formula & symmetry & case & theory & remark & calculated energy band gap [eV] \\
\hline
Sc3Pt2Al & Immm & -2% biaxial strain in the (001) plane & HSE06 hybrid DFT & - & 0.00 \\
Ca4PbO5 & I4/m & - & r2SCAN meta-GGA & doubtful: the cell's symmetry or starting geometry may have kept it from a lower structure & 2.91 \\
In3GaSe6 & R3 & - & GGA-PBEsol & - & 0.00 \\
Sn3SeS5 & P3m1 & - & RS-DDH+SOC & - & 1.52 \\
MnCuZn6 & P4/mmm & - & HSE06 hybrid DFT & - & 0.00 \\
NaCaTeI & R3m & - & PBEsol0 & - & 3.97 \\
Na2HfCl2Br4 & C2/m & lattice fixed to that of In2HfCl2Br4 & HSE06 hybrid DFT & - & 4.37 \\
YSc2InN4 & Pmm2 & - & r2SCAN meta-GGA & - & 1.17 \\